amorphous form of InGaZnO₄, O atom (bonded to 1 Ga and 2 Zn; to 2 Ga and 2 Zn without the defect; 3.12 Å from the defect) at an O vacancy (charge 0; the missing O was bonded to 1 In, 1 Ga and 2 Zn; nearest metals Ga at 1.8 Å, In at 2.3 Å, Zn at 2.5 Å, Zn at 2.5 Å and Zn at 3.2 Å) / DFT-r2SCAN (remark: such values missed their lab check; a learned potential made the glass) / quadrupole coupling C_Q of ¹⁷O: -3.96 MHz / field-gradient asymmetry η: 0.88
amorphous SiO2 with 4.1 OH per nm², reaction OH* + BuSH → SBu* + H2O (BuSH = butanethiol), 1.45 nm² cell, gas at 10 Pa / transition-state theory on HSE06-D3(BJ)//r2SCAN+rVV10 (remark: r2SCAN+rVV10 missed its lab check on sticking probabilities; one patch of a glass that a learned potential made; the slab has a lower form) / log10 of the net rate per site in s⁻¹, ignoring competing reactions (150 °C): -8.8 / log10 of the net rate per site in s⁻¹, ignoring competing reactions (250 °C): -7.3 / log10 of the net rate per site in s⁻¹, ignoring competing reactions (350 °C): -6.4 / log10 of the net rate per site in s⁻¹, ignoring competing reactions (450 °C): -5.6
pristine a-HfO₂ after substitution of S for 2.5 O/nm², reaction O(surface) + H2S(g) → S(surface) + H2O(g), 1.20 nm² surface cell / RPBE//r2SCAN+rVV10 (remark: not checked against measurements; a rebuilt layer, which a real surface needn't reach; one patch of a glass that a learned potential made) / mean reaction energy (from zero up to this coverage): -0.04 eV / mean reaction energy (from 0.8 per nm² up to this coverage): 0.05 eV
Zr at the (10-12)[1-210] symmetric tilt grain boundary in hcp Ru, substituting for Ru 2.9 Å from the boundary plane, one solute atom per 0.69 nm² / DFT-r2SCAN (remark: this method missed its lab check) / segregation energy from a substitutional site in bulk Ru (negative if bound): -0.18 eV